| Compound | Symmetry | Theory | Remark | Result |
|---|---|---|---|---|
| TaOCl2 | C2/m | HSE06 | without LO-TO splitting | highest Γ-point phonon frequency 428 cm-1 |
| tetragonal Cu3LiS | P4/nmm, tetragonal | PBEsol | - | degree of current spin polarization (negative when minority-spin dominated) 0.0 %; difference between the maximum and minimum plasma frequencies 2.84 eV |
| tetragonal MoTaN | P4/nmm, tetragonal | anisotropic Eliashberg theory in PBEsol | - | superconducting transition temperature from anisotropic Eliashberg theory 4.8 K |
| tetragonal Nb9O25P | I-4, tetragonal | HSE06 | - | theoretical Eg (direct) 3.88 eV |
| cubic InTl3Cl4 | Im-3m, cubic | G₀W₀@r2SCAN (with r2SCAN's spin-orbit coupling added) | - | theoretical minimum direct band gap (G0W0+SOC) 2.31 eV; theoretical G₀W₀+SOC gap difference Eg(direct) − Eg(fundamental) 0.00 eV |
| orthorhombic Sr2Si | - | r2SCAN+rVV10 | - | crystal density 3.42 g/cm3; decomposition energy (negative if stable) -37 meV per atom; cohesion energy 3.38 eV/atom |
| hexagonal Ir3Mg2As | P63/mmc, hexagonal | r²SCAN | - | enthalpy of formation -0.38 eV/atom |
| InNbF6 | R-3 | r²SCAN | - | crystal density 4.13 g/cm3; decomposition energy (negative if stable) -51 meV per atom; cohesion energy 4.79 eV/atom |